First-principles data

Within r2SCAN, Pd₄B [No. 15] is found to have a hyperbolic spectral bandwidth Δ(ħω) of 0.00 eV and a mean imaginary part of the interband dielectric function from 800 to 2500 nm of 32.
Ca2Mg3Ga2 [C2/m] was studied in r2SCAN, where its hyperbolic spectral bandwidth Δ(ħω) equals 0.00 eV and its mean imaginary part of the interband dielectric function from 800 to 2500 nm equals 39.
Within r2SCAN, Sr₃Ag₂Sn₇ [No. 10] is found to have a hyperbolic spectral bandwidth Δ(ħω) of 0.00 eV and a mean imaginary part of the interband dielectric function from 800 to 2500 nm of 51.
Ca₂Ir₃GaGe₄ [No. 115] was studied in r2SCAN, where its hyperbolic spectral bandwidth Δ(ħω) equals 0.00 eV and its mean imaginary part of the interband dielectric function from 800 to 2500 nm equals 39.
Ca2Rh3PdGe4 [P-4m2] was studied in r2SCAN, where its hyperbolic spectral bandwidth Δ(ħω) equals 0.00 eV and its mean imaginary part of the interband dielectric function from 800 to 2500 nm equals 48.
Ba₂RhPt₃Bi₄ [No. 115] was studied in r²SCAN+rVV10, where its hyperbolic spectral bandwidth Δ(ħω) equals 0.00 eV and its mean imaginary part of the interband dielectric function from 800 to 2500 nm equals 27.
Ca3Pt4In7 [C2/m] was studied in r2SCAN, where its hyperbolic spectral bandwidth Δ(ħω) equals 0.00 eV and its mean imaginary part of the interband dielectric function from 800 to 2500 nm equals 52.
ScNi₅P [No. 123] was studied in r2SCAN, where its hyperbolic spectral bandwidth Δ(ħω) equals 0.00 eV and its mean imaginary part of the interband dielectric function from 800 to 2500 nm equals 34.
SnBiSb2 [P4/mmm] was studied in r²SCAN+rVV10, where its hyperbolic spectral bandwidth Δ(ħω) equals 0.00 eV and its mean imaginary part of the interband dielectric function from 800 to 2500 nm equals 67.
Within r2SCAN, La₅ScIn₆ [No. 71] is found to have a hyperbolic spectral bandwidth Δ(ħω) of 0.00 eV and a mean imaginary part of the interband dielectric function from 800 to 2500 nm of 40.
Mg₄Ni₂Ga₃ [No. 12] was studied in r2SCAN, where its hyperbolic spectral bandwidth Δ(ħω) equals 0.00 eV and its mean imaginary part of the interband dielectric function from 800 to 2500 nm equals 40.
MnPtAu₂ [No. 123] was studied in r2SCAN, where its hyperbolic spectral bandwidth Δ(ħω) equals 0.00 eV and its mean imaginary part of the interband dielectric function from 800 to 2500 nm equals 43.